First-principles data

Q: What does GGA-PBEsol give for HfSnO4 [P21/c]?
A: The structural energy difference relative to the R-3m form is -93.46 meV/atom.

Task: estimate the GGA-PBE result for WMo₆ [R-3, no. 148] (-1% biaxial strain in the (0001) plane).
Answer: calculated band gap 0.0 eV

Task: estimate the GGA-PBEsol result for CuPt-ordered GaAlAs₂ (-1.5% uniaxial strain along [0001]).
Answer: minimum optical phonon frequency ω_min at the Γ point (imaginary modes negative) 60.50 cm^-1

Task: estimate the PET-OMAD-S (machine-learned potential) result for Mg₂BePAs [P3m1, no. 156].
Answer: G_VRH 29.37 GPa, Young's modulus (Voigt–Reuss–Hill average) 76.77 GPa, second-order elastic constant C11 122.2 GPa, second-order elastic constant C12 38.70 GPa, second-order elastic constant C13 52.25 GPa and second-order elastic constant C33 75.98 GPa

Task: estimate the MACE-MPA-0 (machine-learned potential) result for fcc lanthanum [Fm-3m, no. 225].
Answer: G_VRH 16.61 GPa, Young's modulus (Voigt–Reuss–Hill average) 40.20 GPa, second-order elastic constant C11 36.64 GPa, second-order elastic constant C12 16.38 GPa, second-order elastic constant C44 23.14 GPa and Hill-averaged Poisson ratio 0.210
In the lab, it shows a C11 of 34.5 GPa (fcc, single crystal, 298 K, metastable fcc phase), a C12 of 20.4 GPa (fcc, single crystal, 298 K, metastable fcc phase), a C44 of 18 GPa (fcc) and a Poisson's ratio of 0.28 (fcc, polycrystal, derived from measured elastic moduli). In the lab, La (dhcp, P63/mmc) shows a shear modulus of 14.9 GPa. In the lab, La (hexagonal, P63/mmc) shows a Young's modulus of 38.4 GPa (298 K).

Q: What does rev-vdW-DF2 give for Pb2BiTaO6 [Pmm2]?
A: The calculated Eg^dir is 1.609 eV.

Q: What does rev-vdW-DF2 give for PbGePBr [Pmn2₁, no. 31] (+2% biaxial strain in the (010) plane, other dimensions held)?
A: The ΔE vs. the undeformed cell is 5.362 meV/atom and the mean in-plane stress (negative in compression) is 1.578 GPa.

Q: What does GGA-PBEsol give for Sr₂ZrRuO₆ [I4/m, no. 87]?
A: The E_form is -2.7 eV/atom.